At the rev-vdW-DF2//r²SCAN+rVV10 level, the reaction [C3H4F3S]* + MoO2Cl2 → Cl* + [C3H4F3S]MoO2Cl at a full inhibitor layer of CF3C2H4SH (bound by CF3C2H4SH → C3H4SF3* + ½ H2; 5.6 per nm²) on bare TiN(100) (1.78 nm² cell) (remark: not checked against measurements; other bonds change too) shows a ΔE<sub>r</sub> for non-interacting reactants going to non-interacting products of 0.17 eV.
At the optB88-vdW//r²SCAN+rVV10 level, the reaction O-H* + Y(MeCp)3 → O-Y(MeCp)2* + MeCpH (Y(MeCp)3 = tris(methylcyclopentadienyl)yttrium) at a full inhibitor layer of butanethiol (bound by BuSH + OH* → C4H9S* + H2O; 3.3 per nm²) on OH-terminated amorphous HfO<sub>2</sub> (6.7 OH nm⁻²) (1.19 nm² cell) (remark: not checked against measurements; a surface atom is drawn up, over an unknown barrier; one patch of a glass that a learned potential made; the separated products may be too high) shows a ΔE<sub>r</sub> for non-interacting reactants going to non-interacting products of -0.09 eV.
At the rev-vdW-DF2//r²SCAN+rVV10 level, the reaction O-[C3H9Si]* + Co(iPr-amd)2 → O-Co(iPr-amd)* + [C3H9Si]iPr-amd (Co(iPr-amd)2 = bis(N,N'-diisopropylacetamidinato)cobalt) at a full inhibitor layer of (dimethylamino)trimethylsilane (bound by SiMe3(NMe2) + H* → SiC3H9* + C2H7N; 2.8 per nm²), less one molecule per cell, on OH-terminated amorphous SiO<sub>2</sub> (4.1 OH nm⁻²) (1.45 nm² cell) (remark: not checked against measurements; one patch of a glass that a learned potential made; the slab has a lower form) shows a ΔE<sub>r</sub> for forming the adsorbed products from the non-interacting reactants of 2.09 eV.
According to r²SCAN+rVV10, the reaction [C6H6N]* + HfCl4 → Cl* + [C6H6N]HfCl3* at a full inhibitor layer of aniline (bound by aniline → C6H6N* + ½ H2; 3.5 per nm²), less one molecule per cell, on W(110), with half a layer of O in threefold hollows (2×1) (1.70 nm² cell) (remark: not checked against measurements; other bonds change too) has a ΔE<sub>r</sub> for forming the adsorbed products from the non-interacting reactants of -1.89 eV and a ΔE<sub>r</sub> for non-interacting reactants going to non-interacting products of 0.69 eV.